r2SCAN gives the (116) surface of La4Zn2O (I4/mmm) a surface energy γ of 0.94 J m⁻². r2SCAN gives neodymium oxysulphide (Nd₂O₂S) (P3̄m1) an aa component of the lattice thermal conductivity tensor at room temperature (BTE with r2SCAN force constants) of 15.62 W m-1 K-1, a r2SCAN lattice thermal conductivity κL in the b direction at room temperature from the phonon Boltzmann equation of 15.62 W m-1 K-1, a c-axis phonon thermal conductivity κph at room temperature (Boltzmann transport equation, r²SCAN meta-GGA) of 10.92 W m-1 K-1, a κ-weighted median phonon MFP (r2SCAN, BTE, 300 K) of 74.3 nm, an average LTC at room temperature excluding isotope scattering, from r2SCAN Boltzmann transport calculations of 14.42 W m-1 K-1 and a four-phonon contribution to the total scattering rate of heat-carrying phonons at room temperature (BTE, r2SCAN) of 4.0 %. the Wannier-Mott model (on r2SCAN's masses and permittivity) predicts that anti-bixbyite trimagnesium dinitride has a Wannier–Mott exciton Rydberg energy Ry* of 0.094 eV and an exciton Bohr radius (Wannier-Mott model) of 15.8 Å. Boltzmann equation in r2SCAN+rVV10 gives Rb₂SiAs₂ (Ibam) a coherence fraction κC/(κP + κC) at room temperature in vdW-corrected r2SCAN of 6.96 %, a κL,max/κL,min at room temperature (r2SCAN, BTE) of 3.24, a smallest eigenvalue of the κL tensor at room temperature (r2SCAN-BTE) of 0.80 W m-1 K-1, a r2SCAN+vdW average phonon linewidth-to-frequency ratio at room temperature of 2.6 % and a mean κ_lat at room temperature obtained by solving the phonon Boltzmann equation with r2SCAN force constants of 1.46 W m-1 K-1. r2SCAN+D4 gives Bi₄GeSe₄ (P3̄m1) a B0 of 38 GPa. Ziman's formula (on r2SCAN's electron-phonon coupling, with PBEsol's spin-orbit correction) gives Zr₅GaSn₃ (P6₃/mcm) a (1/ρ)(dρ/dT) of the phonon-limited resistivity at room temperature in r2SCAN with any SOC correction of 0.358 % per K. r2SCANh gives Cu2CdSiSeS3 (Cm) a net magnetic moment μ of 0.00 Bohr magnetons per atom. HSEsol gives Ba₂HgO₂Cl₂ (C2/m) an ion-clamped dielectric constant of 3.35, a lowest optical phonon frequency at Γ of 73 cm^-1 and a highest zone-centre vibrational frequency including the LO shift of 679 cm^-1. r2SCAN+rVV10 predicts that LiCu₅I₆ (C2) has an average volume per atom of 27.5 Å^3/atom. r2SCAN+rVV10 predicts that rhenium ditelluride (ReTe₂) (P1̄) has an aa component of the lattice thermal conductivity tensor at room temperature (BTE with r2SCAN force constants) of 22.65 W m-1 K-1, a r2SCAN lattice thermal conductivity κL in the b direction at room temperature from the phonon Boltzmann equation of 20.57 W m-1 K-1, a c-axis phonon thermal conductivity κph at room temperature (Boltzmann transport equation, r²SCAN meta-GGA) of 3.90 W m-1 K-1, a κ-weighted median phonon MFP (r2SCAN, BTE, 300 K) of 128.9 nm, an average LTC at room temperature excluding isotope scattering, from r2SCAN Boltzmann transport calculations of 15.59 W m-1 K-1 and a four-phonon contribution to the total scattering rate of heat-carrying phonons at room temperature (BTE, r2SCAN) of 1.6 %. r2SCAN gives La₄C₅Cl₂(2 0 1) surface (C2/m) a surface energy γ of 0.67 J m⁻². HSE06 gives MgBe₂N₂ (I4/mcm) a calculated VBM–CBM gap of 3.75 eV. Boltzmann equation in r2SCAN predicts that ordered Mg₀.₅Zn₀.₅O (P3m1) has a Wigner coherence term as a fraction of the total lattice thermal conductivity at room temperature (r2SCAN, Boltzmann transport) of 0.24 %, a κL,max/κL,min at room temperature (r2SCAN, BTE) of 1.42, a smallest eigenvalue of the κL tensor at room temperature (r2SCAN-BTE) of 36.08 W m-1 K-1, a mean relative spectral width of the phonon modes at room temperature from Boltzmann transport theory at the r²SCAN level of 0.86 % and a mean κ_lat at room temperature obtained by solving the phonon Boltzmann equation with r2SCAN force constants of 46.24 W m-1 K-1. r2SCAN predicts that ordered Ba₀.₂₅Sr₀.₇₅O (Pm3̄m) has an aa component of the lattice thermal conductivity tensor at room temperature (BTE with r2SCAN force constants) of 4.03 W m-1 K-1, a r2SCAN lattice thermal conductivity κL in the b direction at room temperature from the phonon Boltzmann equation of 4.03 W m-1 K-1, a c-axis phonon thermal conductivity κph at room temperature (Boltzmann transport equation, r²SCAN meta-GGA) of 4.03 W m-1 K-1, a κ-weighted median phonon MFP (r2SCAN, BTE, 300 K) of 22.7 nm, an average LTC at room temperature excluding isotope scattering, from r2SCAN Boltzmann transport calculations of 4.04 W m-1 K-1 and a four-phonon contribution to the total scattering rate of heat-carrying phonons at room temperature (BTE, r2SCAN) of 15.0 %. r2SCAN predicts that CuIn₃Se₅ (C222₁) has a shear elastic modulus of 19 GPa and a tensile modulus of 48 GPa. r2SCAN gives CsGaS₃ (P2₁/c) (remark: without LO-TO splitting) an ω_max(Γ) of 492 cm^-1.